Computed values

InAl3B2As6 in P3m1 by DFT (PBEsol) → elastic constant C44 32.47 GPa, Poisson's ratio (Hill average) 0.284, Vickers hardness (empirical estimate) 5.864 GPa, longitudinal speed of sound in a polycrystal 5.335 km/s, transverse speed of sound in a polycrystal 2.929 km/s, elastic Debye temperature 355.8 K